First-principles data

We ran r2SCAN+rVV10 on a surface N atom (bonded to 2 H, and to Si of the adsorbate; donating an H bond to N; 2.8 Å above the adsorbate-free surface's top heavy atom) beside reacted Si2Cl6 (split into Cl5H2NSi2 (with NH2 from the slab, with no bond to the surface) and Cl (on Al)) on AlN(0001) with 0.75 ML NH2 and 0.25 ML NH3 together capping every top Al atom (θ = 1.00 nm⁻²) (remark: the slab has an unscreened polarization field; other products may be lower) and found that its shortest bond length N-H is 1.01 Å, its longest bond length N-H is 1.02 Å, its bond length N-Si (to the adsorbate) is 1.68 Å and its hydrogen-bond length from H to its acceptor (donated to N) is 2.01 Å.